Calculated properties

r2SCAN meta-GGA predicts that the Mg-Pd-Ag-Au compound Mg4Pd2AgAu [No. 166] has a mean Bader basin volume (Mg) of 5.7 Å³, a mean Bader basin volume (Pd) of 27.1 Å³, a mean Bader basin volume (Ag) of 26.1 Å³ and a mean Bader basin volume (Au) of 30.2 Å³.
r2SCAN meta-GGA predicts that calcium rhodium indium boride (Ca2Rh5InB2) [No. 127] has a mean Bader basin volume (Ca) of 11.5 Å³, a mean Bader basin volume (Rh) of 18.1 Å³, a mean Bader basin volume (In) of 16.9 Å³ and a mean Bader basin volume (B) of 7.7 Å³.
r2SCAN meta-GGA gives Hf6CoP2 [P-62m] a mean Bader basin volume (Hf) of 16.2 Å³, a mean Bader basin volume (Co) of 18.8 Å³ and a mean Bader basin volume (P) of 22.3 Å³.
r²SCAN+rVV10 predicts that C10H14CoN8O2 [No. 2] has a mean Bader basin volume (Co) of 8.9 Å³, a mean Bader basin volume (C) of 8.0 Å³, a mean Bader basin volume (O) of 15.6 Å³, a mean Bader basin volume (N) of 16.2 Å³ and a mean Bader basin volume (H) of 6.1 Å³.
r2SCAN meta-GGA gives calcium nickel boride (CaNi2B) [No. 180] a mean Bader basin volume (Ca) of 12.1 Å³, a mean Bader basin volume (Ni) of 14.6 Å³ and a mean Bader basin volume (B) of 11.6 Å³.
r2SCAN meta-GGA gives RbAgSeO4 [No. 173] a mean Bader basin volume (Rb) of 27.0 Å³, a mean Bader basin volume (Ag) of 22.9 Å³, a mean Bader basin volume (Se) of 8.6 Å³ and a mean Bader basin volume (O) of 17.0 Å³.
r2SCAN meta-GGA predicts that BaPd5Bi3 [Cmcm] has a mean Bader basin volume (Ba) of 29.5 Å³, a mean Bader basin volume (Pd) of 20.9 Å³ and a mean Bader basin volume (Bi) of 25.6 Å³.
r2SCAN meta-GGA gives La2AgCuO2Te2 [No. 115] a mean Bader basin volume (Ag) of 20.0 Å³, a mean Bader basin volume (La) of 20.2 Å³, a mean Bader basin volume (Cu) of 15.4 Å³, a mean Bader basin volume (O) of 13.7 Å³ and a mean Bader basin volume (Te) of 34.3 Å³.
r²SCAN+rVV10 predicts that RhS2O6F2 [No. 2] has a mean Bader basin volume (Rh) of 14.5 Å³, a mean Bader basin volume (S) of 3.7 Å³, a mean Bader basin volume (O) of 14.7 Å³ and a mean Bader basin volume (F) of 14.7 Å³.
r2SCAN meta-GGA predicts that the Nb-Rh-Ir compound NbRh2Ir [No. 123] has a mean Bader basin volume (Nb) of 11.6 Å³, a mean Bader basin volume (Rh) of 14.8 Å³ and a mean Bader basin volume (Ir) of 17.1 Å³.
r²SCAN+rVV10 predicts that PbBi2Te2Se2 [R-3m] has a mean Bader basin volume (Pb) of 25.6 Å³, a mean Bader basin volume (Bi) of 26.1 Å³, a mean Bader basin volume (Te) of 41.2 Å³ and a mean Bader basin volume (Se) of 31.4 Å³.
r2SCAN meta-GGA predicts that WRhPt [Imm2] has a mean Bader basin volume (W) of 13.2 Å³, a mean Bader basin volume (Rh) of 14.5 Å³ and a mean Bader basin volume (Pt) of 16.6 Å³.
r²SCAN+rVV10 gives sodium calcium actinium sulfide (NaCa2AcS4) [No. 10] a mean Bader basin volume (Na) of 9.5 Å³, a mean Bader basin volume (Ca) of 13.5 Å³, a mean Bader basin volume (Ac) of 24.2 Å³ and a mean Bader basin volume (S) of 34.4 Å³.
r2SCAN meta-GGA predicts that the Ti-Zn-Al compound Ti5ZnAl3 [No. 193] has a mean Bader basin volume (Ti) of 13.0 Å³, a mean Bader basin volume (Zn) of 17.4 Å³ and a mean Bader basin volume (Al) of 21.0 Å³.
r2SCAN meta-GGA gives the Mn-Pt-Cu compound Mn2Pt9Cu [No. 123] a mean Bader basin volume (Mn) of 9.5 Å³, a mean Bader basin volume (Pt) of 16.5 Å³ and a mean Bader basin volume (Cu) of 10.0 Å³.
r2SCAN meta-GGA gives Zr3GeAs2 [No. 71] a mean Bader basin volume (Zr) of 14.6 Å³, a mean Bader basin volume (Ge) of 25.9 Å³ and a mean Bader basin volume (As) of 26.2 Å³.
r²SCAN+rVV10 predicts that cesium bismuth chloride (CsBi2Cl7) [No. 65] has a mean Bader basin volume (Cs) of 39.3 Å³, a mean Bader basin volume (Bi) of 19.4 Å³ and a mean Bader basin volume (Cl) of 31.9 Å³.
r2SCAN meta-GGA gives AgGa3Sn [P21/m] a mean Bader basin volume (Ag) of 19.2 Å³, a mean Bader basin volume (Ga) of 19.3 Å³ and a mean Bader basin volume (Sn) of 25.6 Å³.
r²SCAN+rVV10 gives rubidium actinium titanium selenide (RbAcTiSe4) [No. 11] a mean Bader basin volume (Rb) of 29.1 Å³, a mean Bader basin volume (Ac) of 25.8 Å³, a mean Bader basin volume (Ti) of 10.7 Å³ and a mean Bader basin volume (Se) of 39.4 Å³.
r2SCAN meta-GGA gives the Sc-Ti-V compound ScTi2V [No. 123] a mean Bader basin volume (Sc) of 14.9 Å³, a mean Bader basin volume (Ti) of 19.5 Å³ and a mean Bader basin volume (V) of 20.8 Å³.
r2SCAN meta-GGA predicts that the Hf-Zr-Cr compound HfZrCr4 [No. 22] has a mean Bader basin volume (Hf) of 16.3 Å³, a mean Bader basin volume (Zr) of 15.5 Å³ and a mean Bader basin volume (Cr) of 16.3 Å³.
r²SCAN+rVV10 gives KLiPtCl6 [P312] a mean Bader basin volume (K) of 21.6 Å³, a mean Bader basin volume (Li) of 3.5 Å³, a mean Bader basin volume (Pt) of 14.2 Å³ and a mean Bader basin volume (Cl) of 30.8 Å³.
r2SCAN meta-GGA gives LaRu2SiP [No. 107] a mean Bader basin volume (La) of 20.3 Å³, a mean Bader basin volume (Ru) of 17.8 Å³, a mean Bader basin volume (Si) of 14.4 Å³ and a mean Bader basin volume (P) of 17.0 Å³.
r2SCAN meta-GGA gives Y4ScS7 [Cm] a mean Bader basin volume (Y) of 14.6 Å³, a mean Bader basin volume (Sc) of 10.6 Å³ and a mean Bader basin volume (S) of 28.0 Å³.
r²SCAN+rVV10 gives strontium antimonide (Sr5Sb4) [No. 64] a mean Bader basin volume (Sr) of 21.7 Å³ and a mean Bader basin volume (Sb) of 52.1 Å³.
r²SCAN+rVV10 predicts that AgInTeSe [I212121] has a mean Bader basin volume (Ag) of 24.6 Å³, a mean Bader basin volume (In) of 22.9 Å³, a mean Bader basin volume (Te) of 40.8 Å³ and a mean Bader basin volume (Se) of 33.3 Å³.
r2SCAN meta-GGA gives Ba3Al(BO3)3 [R-3] a mean Bader basin volume (Ba) of 22.9 Å³, a mean Bader basin volume (Al) of 3.3 Å³, a mean Bader basin volume (B) of 1.5 Å³ and a mean Bader basin volume (O) of 14.4 Å³.
r2SCAN meta-GGA gives Ca2(BO3)Cl [No. 14] a mean Bader basin volume (Ca) of 12.3 Å³, a mean Bader basin volume (B) of 1.6 Å³, a mean Bader basin volume (O) of 16.1 Å³ and a mean Bader basin volume (Cl) of 29.5 Å³.
r2SCAN meta-GGA predicts that the Cr-Ni compound Cr3Ni [No. 223] has a mean Bader basin volume (Cr) of 11.5 Å³ and a mean Bader basin volume (Ni) of 14.1 Å³.
r2SCAN meta-GGA gives yttrium iridium silicide (Y3IrSi2) [No. 62] a mean Bader basin volume (Y) of 17.0 Å³, a mean Bader basin volume (Ir) of 28.0 Å³ and a mean Bader basin volume (Si) of 28.7 Å³.
r²SCAN+U+rVV10 gives KHgCoCl5 [C2/c] a mean Bader basin volume (K) of 21.4 Å³, a mean Bader basin volume (Hg) of 20.3 Å³, a mean Bader basin volume (Co) of 13.0 Å³ and a mean Bader basin volume (Cl) of 31.8 Å³.
r2SCAN meta-GGA predicts that NiRu5Ga6 [Immm] has a mean Bader basin volume (Ni) of 12.3 Å³, a mean Bader basin volume (Ru) of 16.3 Å³ and a mean Bader basin volume (Ga) of 11.0 Å³.